Hf1 S1 Te1, Ti-on-Hf substitution (12-fold site) in a sheet, 1 of 12 replaced; GGA-PBEsol; electron work function 5.0 eV